First-principles data

compound; space group; case; functional; result
ordered Na0.5Li0.5TaO2; P-3m1, No. 164; -; DFT (PBE); static dielectric constant 13.0
ordered WS0.75Se1.25; Cm, No. 8; -0.75% equibiaxial strain in (100); DFT-LDA; hole mass (harmonic mean over directions) 0.778 m_e
VTaNb2N4 (vanadium tantalum niobium nitride); P3m1, No. 156; P3m1 site ordering, fraction of unlike pairs = 14%; r2SCAN meta-GGA; "density of states within about 0.4 eV of the Fermi level 0.143 states/eV per atom; energy relative to the P3m1 order with 9% unlike pairs 0.383 meV/atom"
Na12Au2CuAgO8; Amm2; -2% biaxial strain in the (001) plane; PBE+D3(BJ); computed band gap 1.52 eV